| Crystal | Symmetry | Case | Functional | Remark | Result |
|---|---|---|---|---|---|
| MgZn7Se8 | F-43m | interstitial Mn, an ordered alloy, in the growth that favours it most, with chemical potentials relative to the elements of -0.38 eV for Mn | r²SCAN with HSE06 band edges | a lower state may be missing; not checked against measurements | formation energy at the VBM for charge state +2 -1.22 eV; formation energy at the VBM for charge state +1 0.60 eV; formation energy with the Fermi level at midgap 1.28 eV |
| wet-etch step in which HF and H3O⁺ in water jointly break the Sc-O bond of the Sc2O3 cluster model Sc(OH)F(H2O)-OSc(OH)2(H2O) | - | 3 further explicit waters, etchant at 1 mol/L, its parts already together, an alternative to the lowest path found, a path on which the metal first binds the new group | LC-ωPBE-D3(BJ)/SMD//B3LYP-D4 | this method missed its lab check; the metal has fewer neighbors than in many solids, so may react far more easily than its film; the metal may hold too few waters; ωB97M-V's barriers on metals are below measured ones; forms with a further bridge, which can be much lower, were left out | ΔG‡ at 25 °C (maximum rise in G from the reactants or any prior minimum) 51.0 kJ/mol |